Computed values

Within harmonic transition-state theory on rev-vdW-DF2, the decomposition of SiH3Cl* to SiH2Cl* + H* over silicon-terminated tetragonal MoSi2(112) with preadsorbed chlorine (8.1 atoms/nm²) (slab cell with a surface area of 1.24 nm²) (remark: this method missed its lab check on clean surfaces' barriers; the layer has a lower arrangement that the search missed; the surface itself rearranges; the layer rearranges into a higher form than its reference, and a lower one may exist; may include a further rebuilding of the surface) is found to have a log10(reaction probability per collision from the gas) at 300 °C, site blocking by the layer ignored of -15.6.
Within HSE06 on r2SCAN geometries, a Ga atom (bonded to 5 O at 1.86 to 2.02 Å) in amorphous In-Ga-O with In:Ga = 1:2 (pristine, quenched model 3) (remark: such values missed their lab check; a learned potential made the glass) is found to have a gallium-71 quadrupolar coupling C_Q of 27.1 MHz.
Within DD-RSH-CAM, the chlorine interstitial (Cl_{i}) in cubic Mg3CdTe4 (space group P-43m, no. 215) (ordered alloy) (remark: the guest may have taken a host atom's site) is found to have a nearest-neighbor Cl-Mg distance (charge state +2) of 2.54 Å and a nearest-neighbor Cl-Mg distance (charge state +1) of 2.47 Å.
Within HSE06 hybrid DFT, a rhenium-for-hafnium substitution (Re_{Hf}) in baddeleyite-type hafnium oxide (remark: spin-orbit coupling matters here, and is left out; less sure for a partly filled d or f shell; an unsure finite-size correction; the host's gap may be too narrow) is found to have a (-4/-5) transition level above the valence band of 5.21 eV and a (-4/-5) transition level below the conduction band of 0.52 eV.
Within optB88-vdW//rev-vdW-DF2, the reaction AlH(CH3)2* → Al(CH3)2* + H* on Al-terminated γ-TiAl(110) precovered with 8.8 Cl per nm² (1.37 nm² cell) (remark: the same calculation in rev-vdW-DF2 missed its lab check on clean surfaces' barriers; the layer has a lower arrangement that the search missed; the surface itself rearranges; counts from the reactant's rearranged layer; the top may be too high, as its layer is in a higher form than the reactant's; the search may have missed a lower arrangement of the layer; may include a further rebuilding of the surface; the layer is metastable; any barrier to entering the layer is left out) is found to have a transition-state level on the energy profile, with the gas-phase reactant as zero of -0.96 eV.
Within r2SCAN meta-GGA, an O atom (bonded to 1 In and 3 Zn; 3.74 Å from the defect) at an O vacancy (charge +2; the missing O was bonded to 1 In and 3 Zn; nearest metals Zn at 1.8 Å, Zn at 2.0 Å, In at 2.7 Å, Zn at 2.7 Å and In at 3.3 Å) in amorphous In-Zn oxide (In:Zn = 2:1) (remark: such values missed their lab check; a learned potential made the glass) is found to have a ¹⁷O QCC (C_Q) of -2.61 MHz and an electric field gradient asymmetry parameter of 0.37.
one W adatom on strained Ag(111) (ε_xx = ε_yy = +1.5%) was studied in r2SCAN+rVV10 (remark: not checked against measurements), where its adatom migration barrier for hopping in the most favourable direction equals 0.036 eV.
Within r2SCAN+rVV10, one He atom in amorphous TiSi2O6 network (site of lowest insertion energy in one supercell, nearest atom of the unperturbed glass 2.98 Å from its center, tightest contact He–O 2.98 Å, thermal motion neglected) (remark: a learned potential made the glass) is found to have a maximum guest harmonic frequency in the frozen-host approximation of 120 cm-1.
a slab of Pca2_1 Hf0.5Zr0.5O2(111) in contact on both sides with the (111) surface of short-circuited iridium electrodes (6 cation planes thick, ordered alloy, fcc Ir strained to fit the film, abrupt single-domain model, polarization counted from cubic fluorite, with 1 O removed for each outermost cation at its top interface, polarized away from the top interface) was studied in PBEsol on r2SCAN+rVV10 geometries (remark: the same calculation in HSE06 missed its lab check), where its Schottky barrier for electrons Φ_Bn (P away from the contact) equals 1.39 eV, its n-type SBH (polarization into the interface) equals 1.88 eV, its Φ_p (P pointing away from the interface) equals 2.62 eV and its E_F − E_V at the interface that the polarisation points towards equals 2.13 eV.
Within HSE06 hybrid DFT, Cr on La's site in hexagonal La2O3 (space group P-3m1) (with the pure elements as reservoirs) (remark: a hybrid suits this metal reservoir poorly; not checked against measurements) is found to have a ΔE_f(q = +3) with the Fermi energy at the VBM of -0.38 eV.
Within PBEsol on HSE06 geometries, a substitutional Re impurity at the Sn site in rutile SnO2 (space group P42/mnm) (charge +2, spin 1/2, about D2h symmetry, nucleus: Sn with 6 O at 2.04 to 2.17 Å, 3.76 Å from the atom with the most spin, mean of 4 alike) (remark: the isotropic part lacks core polarization) is found to have a ¹¹⁹Sn isotropic hyperfine parameter of -86.3 MHz and an axial component b of the tin-119 hyperfine tensor (A∥ = A_iso + 2b) of -5.52 MHz.
the product complex of the gas-phase ligand exchange Ni(tmeda)Cl2 + AlI3 → Ni(tmeda)ClI + AlClI2 (triplet; tmeda: tetramethylethylenediamine) was studied in ωB97X-D3(BJ), where its distance between the Ni and Cl atoms whose bond is broken in the reaction equals 2.49 Å, its Ni–Cl Mayer BO (bond cleaved in the reaction) equals 0.36, its distance between the Al and I atoms whose bond is broken in the reaction equals 4.89 Å, its Al–I Mayer BO (bond cleaved in the reaction) equals 0.00, its Ni-I bond distance (bond that forms during the reaction) equals 2.55 Å and its nickel-iodine bond order from Mayer analysis for the bond that the reaction forms equals 0.90.
An In atom (bonded to 6 O; 3.95 Å from the defect) at an O vacancy holding two H (charge 0; as two H on metals; the missing O was bonded to 1 In, 2 Ga and 1 Zn; nearest metals Ga at 1.7 Å, Zn at 1.8 Å, In at 2.2 Å, Ga at 3.1 Å and In at 3.7 Å) in amorphous indium gallium zinc oxide with an atomic ratio of In:Ga:Zn = 2:1:1 was studied in r2SCAN meta-GGA (remark: not checked against measurements; a learned potential made the glass; with the core hole its sign may differ), where its initial-state In 1s core-level shift (CLS) from the mean In binding energy in the defect-free film equals -0.41 eV and its initial-state In 1s core-level binding energy shift relative to the same atom in the defect-free structure equals -0.29 eV.
Within rev-vdW-DF2//r2SCAN+rVV10, the reaction N-H* + AlMe2Cl → N-AlMe2* + HCl (first ligand exchange) on β-Si3N4(0001) with 6.0 NH2 and 6.0 NH per nm² (1.50 nm² cell) (remark: r2SCAN+rVV10 missed its lab check on barriers; the saddle may be that of another motion) is found to have an energy barrier relative to the adsorbed reactants of 1.72 eV, a barrier height measured from the separated reactants of 0.08 eV, a reverse activation barrier from an intermediate of 0.28 eV and an overall barrier for reaction and desorption, taken as the largest uphill energy difference from any earlier to any later state of 1.94 eV.
Within rev-vdW-DF2, AlH(CH3)2/Al-terminated Al3Ti(110) with an Cl precoverage of 10.0 nm⁻² (slab cell with a surface area of 1.4 nm²) (remark: this method missed its lab check on clean surfaces; the surface itself rearranges; an adsorbed state may be short-lived; the layer has a lower arrangement that the search missed; may include a further rebuilding of the surface) is found to have a binding energy to the surface (negative if bound) of -1.37 eV.
gaseous SiMe2Et (name: ethyldimethylsilicon) was studied in binary-encounter-Bethe (BEB) theory on G0W0 levels//ωB97X-D3(BJ) (remark: not checked against measurements), where its total ionisation cross section σ_ion for 8 eV electrons equals 0.0904 Å², its total ionisation cross section σ_ion for 10 eV electrons equals 0.463 Å², its total ionisation cross section σ_ion for 12 eV electrons equals 1.07 Å², its total ionisation cross section σ_ion for 15 eV electrons equals 2.74 Å², its total ionisation cross section σ_ion for 20 eV electrons equals 6.71 Å² and its total ionisation cross section σ_ion for 30 eV electrons equals 12.1 Å².